Calculated properties

[r²SCAN] Hf3Pd2 (I4/mmm): lattice parameter a = 3.381 Å, lattice parameter c = 16.70 Å, density = 13.02 g/cc, average nearest-neighbor distance ⟨dNN⟩ = 2.814 Å, average distance between Hf and its 8 nearest neighbours = 2.986 Å
[GGA-PBEsol] Bi2SbS (R-3m) (remark: without LO-TO splitting): highest Γ-point phonon frequency = 166 cm^-1
[GGA-PBEsol] NiSn (P2_13): minimum optical phonon frequency ω_min at the Γ point (imaginary modes negative) = 68.60 cm^-1
[LDA] LuScAs2O8 (I-4m2) (remark: doubtful): harmonic mean of the directional hole effective masses = 2.022 m0